Calculated properties

We ran PBEsol on Ti₃RuZn₂ in P4/mmm, #123 (uniaxial [001] strain of +2%) and found that its density of states within about 0.2 eV of the Fermi level is 0.472 states/eV per atom, its energy relative to the unstrained cell is 1.477 meV/atom and its uniaxial stress, positive in tension is 1.705 GPa.